Simulation summary

According to r2SCAN, the (332) face of Nb4CuSi (P4/mcc) has a surface energy of 2.43 J/m2.